First-principles data

| Compound | Space group | System | Theory | Computed band gap [eV] |
|---|---|---|---|---|
| GeSiN2O | Cm | under uniaxial strain of -1% in the [100] direction | PBE | 3.4 |